DFT results

Within r2SCAN with HSE06 band edges, a W-on-Sb substitution (W_Sb) in orthorhombic LaSb₃O₉ in No. 63 (at (0, 0.38, 0.59), Wyckoff 8f, defect E_form minimized over allowed chemical potentials) (remark: further charges may be stable) is found to have a defect formation enthalpy with the Fermi energy at midgap of -0.43 eV. Within r²SCAN, NaBS2O8 in P2/c (at 300 K) is found to have a phonon thermal conductivity in the a direction inside one 100 nm grain of 0.79 W/(m·K) and a c-axis κph within one 100 nm crystallite of 2.8 W/(m·K). tetragonal Zr₂FeRu in No. 123 was studied in r²SCAN, where its Weiss temperature equals 129 K, its energy span of the magnon dispersion equals 355 meV and its maximum spin wave speed c_max equals 78 km s⁻¹. Cs2PdBr2F4 in I4/mmm was studied in r2SCAN+rVV10 shifted to the HSE06 gap, where its real refractive index (589 nm) equals 3.91. α-cristobalite SiO₂ (T/K = 300) was studied in r²SCAN, where its lattice thermal conductivity along the a axis equals 7.9 W/(m·K), its b-direction phonon thermal conductivity kph equals 7.9 W/(m·K) and its LTC along the c-axis equals 8.2 W/(m·K). Experiment gives it a thermal conductivity of 6 W/(m K) (α-cristobalite, 298 K, approximate value). Hole carriers in hexagonal CaZnGe in No. 194 was studied in r2SCAN + spin-orbit coupling (remark: The undoped crystal's own electrons and holes change the coefficient by 10 μV/K or more up to 10²⁰ per cm³ at 300 K, up to 10²⁰ at 600 K and up to 10²⁰ at 900 K, and the second set's often at heavier doping and lower temperature too. Those values, of which some even have their sign reversed, hang on the overlap, and on giving electrons and holes the same relaxation time. r2SCAN can close a real gap. HSE06 gives these bands no gap), where its Seebeck coefficient (1e+20 cm⁻³ doping, 900 K) equals -8 uV/K. Holes in Sr(ClO4)2·4H2O in P-1 was studied in r2SCAN + spin-orbit coupling (remark: The holes are so heavy that they may hop rather than move in bands, which the calculation assumes), where its maximum power factor per unit relaxation time (PF/τ) at 300 K equals 3.2 ×10¹⁰ W/(m K² s), its maximum power factor per unit relaxation time (PF/τ) at 600 K equals 3.9 ×10¹⁰ W/(m K² s) and its maximum power factor per unit relaxation time (PF/τ) at 900 K equals 3.8 ×10¹⁰ W/(m K² s). Within r²SCAN, RbVO2(IO3)2 in P-1 is found to have a root-mean-square displacement of Rb along one axis at 0 K of 0.055 Å, a root-mean-square displacement of V along one axis at 0 K of 0.044 Å, a root-mean-square displacement of I along one axis at 0 K of 0.038 Å and a root-mean-square displacement of O along one axis at 0 K of 0.067 Å. amorphous S₇₆Sb₁₉Se₅ was studied in r2SCAN+rVV10, where its mean number of nearest neighbours equals 2.195 and its energy of formation ΔEf equals -0.048 eV atom⁻¹. cubic Sc₄IrAl in No. 216 was studied in r²SCAN, where its Vzz at the Ir nucleus equals 30.0 ×10²¹ V/m², its iridium electric field gradient (EFG) asymmetry parameter equals 0.00, its magnitude of e²qQ/h at the Ir site equals 592 MHz and its highest NQR transition frequency for Ir equals 296 MHz. trigonal BaRhTeO₆ in No. 149 was studied in r²SCAN, where its 298 K rms displacement ⟨u_c²⟩^(1/2) of oxygen atoms equals 0.100 Å and its O RMS displacement ⊥ c at 298 K equals 0.093 Å. Within r²SCAN, monoclinic CoMnS₄ in No. 14 is found to have a Curie temperature (Tc) of 378 K, a mean-field transition temperature TMF of 482 K, a Weiss temperature of -540 K, an energy span of the magnon dispersion of 114 meV, a spin stiffness D of 852 meV Å² and an exchange stiffness of 7.2 pJ/m.